{"compound": "(0001) face of ruthenium with 25% of its hcp hollows filled by oxygen in a 2×2 superstructure", "system": "surface Ru atom (bonded to O and 9 Ru, and to 2 C of the adsorbate; 1.0 Å below the adsorbate-free surface's top heavy atom) beside intact adsorbed 3-hexyne, surface coverage 0.99 nm⁻²", "method": "r2SCAN ΔSCF on r2SCAN+rVV10 geometries", "remark": "its lab check passed, but had no case like this", "Ru 3d5/2 binding energy (referenced to the Fermi level, calibrated to one measured line) [eV]": 280.26, "Ru 3d5/2 BE shift from the substrate signal [eV]": 0.26, "Ru 3d5/2 initial-state shift vs. the substrate line [eV]": 0.23, "Ru 3d5/2 core-level shift from the substrate line (final-state part only) [eV]": 0.03}